DFT results

We ran MACE-MPA-0 (machine-learned potential) on Ti₂Pt₃ (space group C2/m) and found that its lowest optical phonon at the zone centre (negative if imaginary) is 91.58 cm⁻¹. When Ga₄SnSb₂Se (space group I4̄2m) is calculated with DFT (PBEsol), the lowest optical phonon at the zone centre (negative if imaginary) is 49.94 cm⁻¹, the mean lattice thermal conductivity at 300 K is 9.596 W/(m K), the lattice thermal conductivity across the c axis at 300 K is 10.08 W/(m K), the lattice thermal conductivity along the c axis at 300 K is 8.632 W/(m K) and the mean lattice thermal conductivity at 300 K with a single isotope of each element is 9.745 W/(m K). We ran SevenNet-0 (machine-learned potential) on NaHI₂ (space group I4/mcm) and found that its lowest optical phonon at the zone centre (negative if imaginary) is -1268 cm⁻¹. When Mg₂TiO₄ (space group Imma) is calculated with DFT (PBEsol), the lowest optical phonon at the zone centre (negative if imaginary) is 166.5 cm⁻¹.